DFT results

Cs$_{2}$Zn$_{2}$SnTe$_{4}$ (C2/m), on the lattice of Cs2Cd2SnTe4
functional: r2SCAN meta-GGA
frequency of the lowest Γ-point optical mode (negative values denote imaginary frequencies): 19.41 1/cm

Sc$_{2}$ZrN$_{3}$ (Immm), -1% uniaxial strain along [010]
functional: HSE06 hybrid DFT
calculated energy gap: 0.0 eV

V2Te (P4/nmm), on the lattice of Ta2Te
functional: rVV10
mean density of states in a window of roughly ±0.2 eV centred on E$_{F}$: 1.235 states/eV per atom

TeSe$_{2}$ (C2/m), -3% biaxial strain in the (100) plane
functional: PBE0
calculated E$_{g}$ (direct): 2.022 eV

CuCd$_{2}$ (Fm$\bar{3}$m)
functional: PET-OMAD-S (machine-learned potential)
max. Γ phonon freq. (computed cell): 181.7 1/cm

Zn4OTe3 (P-43m), +3% biaxial strain in the (001) plane, other dimensions held
functional: HSE06 hybrid DFT
remark: doubtful
calculated E$_{g}$ (direct): 0.415 eV

FeRhF6 (R-3)
functional: PET-OMat-S (machine-learned potential)
V/N: 13 Å³ per atom

MnGa$_{2}$O$_{4}$ (I$\bar{4}$)
functional: AM05
calculated energy gap: 0.6 eV

NbAuAl$_{2}$ (P4/mmm)
functional: DFT (PBEsol)
elastic stiffness constant C$_{13}$: 111.5 GPa
elastic stiffness constant C$_{33}$: 220.2 GPa
elastic stiffness constant C$_{44}$: 76.47 GPa
ν$_{H}$: 0.301
polycrystalline longitudinal sound velocity: 5.284 km/s
transverse wave speed c$_{T}$ in a polycrystalline solid: 2.821 km/s

Mg$_{2}$Hg$_{4}$Se$_{5}$S (Cm), +0.75% biaxial strain in the (100) plane
functional: r2SCAN+D4
V/N: 28 Å³ per atom

Ge$_{5}$Si$_{3}$C$_{2}$ (R3m)
functional: BEEF-vdW
V/N: 18 Å³ per atom

Ga3AlSbAs3 (Pm)
functional: r2SCAN meta-GGA
electron effective mass: 0.10 m_0